Simulation summary

According to DFT (r2SCAN), a pair made of a C antisite on the Si site and vanadium on the Si site in 4H-silicon carbide (P6₃mc) (ground-state configuration in each charge state) (remark: not checked against measurements) has a lowest principal value of the elastic dipole tensor for q = +1, EF = E_VBM (positive = expansive) of -13.2 eV, a middle of the three eigenvalues of the elastic dipole P, charge state q = +1, Fermi level pinned at the VBM, P > 0 for expansion of -9.8 eV and a most positive principal value of the elastic dipole tensor for charge state +1, Fermi level pinned at the VBM (positive for an expansive defect) of -9.3 eV.